## LaRhSi$_3$ (lanthanum rhodium silicide) (space group I4mm, No. 107)
rSCAN results
DOS near E$_F$ (about ±0.2 eV): 0.336 states/eV per atom

## IrWO5 (space group Amm2)
DFT (LDA) results
DOS near E$_F$ (about ±0.2 eV): 0.251 states/eV per atom

## Hf2NbTi2C5 (space group Imm2)
DFT (PBEsol) results
DOS near E$_F$ (about ±0.2 eV): 0.221 states/eV per atom

## La-Mn-Ga compound LaMnGa$_2$ (space group P4/mmm, No. 123), -2.4% biaxial strain in the (001) plane
DFT (PBEsol) results
DOS near E$_F$ (about ±0.2 eV): 0.889 states/eV per atom
spin polarization near the Fermi level: -42.62 %
largest local spin magnetic moment μ$_{spin}$: 3.052 Bohr magnetons
E$_{strained}$ − E$_{unstrained}$: 5.543 meV atom⁻¹
avg. in-plane stress (+ = tension): -1.299 GPa

## Ta-Mo-Ru-Co compound Ta$_4$Mo$_2$RuCo (space group R-3m, No. 166), +2% biaxial strain in the (0001) plane
DFT (PBE) results
DOS near E$_F$ (about ±0.2 eV): 0.463 states/eV per atom
spin polarization near the Fermi level: 45.86 %
largest local spin magnetic moment μ$_{spin}$: 1.117 Bohr magnetons

## AuGaH$_4$ (gold gallium hydride) (space group Cmmm, No. 65)
DFT (LDA) results
DOS near E$_F$ (about ±0.2 eV): 0.043 states/eV per atom

## 1T-TiSe2 (space group P-3m1), +1% biaxial strain in the (0001) plane, other dimensions held
vdW-DF-cx results
DOS near E$_F$ (about ±0.2 eV): 0.274 states/eV per atom
mean Fermi speed: 3.485 10⁵ m/s
E$_{strained}$ − E$_{unstrained}$: 2.027 meV atom⁻¹
avg. in-plane stress (+ = tension): 1.464 GPa

## lutetium nickel borocarbide (LuNi$_2$B$_2$C) (space group I4/mmm, No. 139)
r2SCAN+rVV10 results
DOS near E$_F$ (about ±0.2 eV): 0.479 states/eV per atom

## AuBiTe4 (space group P2/m)
DFT (PBEsol) results
DOS near E$_F$ (about ±0.2 eV): 0.394 states/eV per atom

## cubic Laves phase Be$_2$Ta, at 9 GPa
DFT (PBEsol) results
DOS near E$_F$ (about ±0.2 eV): 0.640 states/eV per atom

## TiB (space group Pnma), -0.8% biaxial strain in the (001) plane
AM05 results
DOS near E$_F$ (about ±0.2 eV): 0.495 states/eV per atom

## PtNi3Ge4 (space group P4/mmm)
LAK results
DOS near E$_F$ (about ±0.2 eV): 0.515 states/eV per atom